Computed values

DFT-r2SCAN run on Ca1 F5 Pd1 (space group C2/c) finished: formation energy = -2.63 eV/atom
rVV10 run on Hg1 Se2 Te1 (space group C2/m) finished: formation energy = -0.07 eV/atom
DFT-PBEsol run on SrH4N2 (space group I41/amd) finished: formation energy = -0.65 eV/atom [experiment: formation enthalpy -83.2 kcal/mol (298 K)]
DFT-HSE06 run on Ge1 Mg4 O8 Sn1 (space group Cm) finished: formation energy = -2.31 eV/atom
DFT-HSE06 run on Cu2 In2 Sb1 (space group C2/m) (remark: doubtful: it includes the strain energy of another functional's geometry) finished: formation energy = 0.07 eV/atom
WC run on Mg3SeTe2 (space group Cc) (remark: doubtful: it includes the strain energy of another functional's geometry) finished: formation energy = -0.97 eV/atom
DFT-PBEsol run on Al2 C1 Nb3 (space group P4132) finished: formation energy = -0.51 eV/atom
HSE06+D3(BJ) run on Pd1 Te4 V1 (space group Cm), nanosheet, 1L nanosheet (remark: doubtful: it includes the strain energy of another functional's geometry) finished: formation energy = -0.16 eV/atom
DFT-r2SCAN run on Ag1 Ba2 Bi2 Li1 S2 Se4 (space group Amm2) finished: formation energy = -1.23 eV/atom
DFT-HSE06 run on Al5 Ni4 Ru1 (space group C2/m) (remark: doubtful: it includes the strain energy of another functional's geometry) finished: formation energy = -0.75 eV/atom
vdW-DF2 run on Hf4 S8 Te2 Zr1 (space group C2/m), nanosheet, 1L nanosheet (remark: doubtful: it includes the strain energy of another functional's geometry) finished: formation energy = -1.53 eV/atom
MACE-MPA-0 (machine-learned potential) run on Pb2HfZrO6 (space group R-3) finished: formation energy = -2.66 eV/atom
OFR2 run on Nb2MoGe6 (space group C222) (remark: doubtful: it includes the strain energy of another functional's geometry) finished: formation energy = -0.25 eV/atom
DFT-HSE06 run on N3 P1 Sc4 (space group Pm-3m) (remark: doubtful: it includes the strain energy of another functional's geometry) finished: formation energy = -1.63 eV/atom
DFT-PBEsol run on O4 Pb3 Pd1 (space group I4/mmm) finished: formation energy = -0.76 eV/atom
DFT-r2SCAN run on Mn1 Mo1 V2 (space group Fm-3m) finished: formation energy = -0.08 eV/atom
SevenNet-0 (machine-learned potential) run on Ge1 O6 Sc1 Ta1 (space group P42nm) finished: formation energy = -2.67 eV/atom
DFT-r2SCAN run on Ca4Mg2CoRh3 (space group C2) finished: formation energy = -0.27 eV/atom
DFT-HSE06 run on Hf1 Ni4 Si4 Ti2 Zr1 (space group Cm) (remark: doubtful: it includes the strain energy of another functional's geometry) finished: formation energy = -0.34 eV/atom
r2SCAN+D3(BJ) run on Mo2 Nb2 S7 Se1 (space group Cm) finished: formation energy = -1.12 eV/atom
DFT-r2SCAN run on SbAs2Se6 (space group C2/c) (remark: doubtful: it includes the strain energy of another functional's geometry) finished: formation energy = -0.02 eV/atom
PET-MAD-S 1.6 (machine-learned potential) run on Hg3 In2 Mg3 Tl1 Y3 (space group Imm2) finished: formation energy = -0.44 eV/atom
PET-OMAD-S (machine-learned potential) run on Ge4 Nb1 Ta3 Y2 (space group C222) finished: formation energy = -0.60 eV/atom
DFT-r2SCAN run on Bi1 O2 (space group C2/c) finished: formation energy = -1.10 eV/atom
HSE06+D3(BJ) run on Hf1 S2 Se2 V1 (space group Pm) (remark: doubtful: it includes the strain energy of another functional's geometry) finished: formation energy = -1.28 eV/atom
BEEF-vdW run on Co1 Ir1 Sc2 (space group Fm-3m) (remark: doubtful: it includes the strain energy of another functional's geometry) finished: formation energy = -0.74 eV/atom
r2SCAN+rVV10 run on Rh2CoRu5Ni4 (space group Cm) (remark: doubtful: it includes the strain energy of another functional's geometry) finished: formation energy = 0.15 eV/atom
DFT-r2SCAN run on La1 Te4 Tl5 (space group C2/m) finished: formation energy = -0.73 eV/atom
DFT-HSE06 run on Mg3Cd5Si4 (space group P-43m) (remark: doubtful: it includes the strain energy of another functional's geometry) finished: formation energy = 0.05 eV/atom
DFT-HSE06 run on Mo1 Rh4 W1 (space group P-1) (remark: doubtful: it includes the strain energy of another functional's geometry) finished: formation energy = -0.31 eV/atom
PET-OMat-S (machine-learned potential) run on B5PAs3Sb (space group R3m) finished: formation energy = 0.06 eV/atom
DFT-r2SCAN run on Cr1 N5 Ti4 (space group R-3m) finished: formation energy = -1.72 eV/atom